Computed values

DFT (PBEsol) gives In3AlN4 [Cm] an a of 12.58 Å, a b of 3.417 Å and a c-axis length of 5.938 Å.
DFT (PBE) predicts that a wurtzite aluminum nitride(10-10) slab (13.6 Å film) has an electron affinity (EA) of 2.95 eV. When AlN (P63mc) is measured, the electron affinity is 1.9 eV.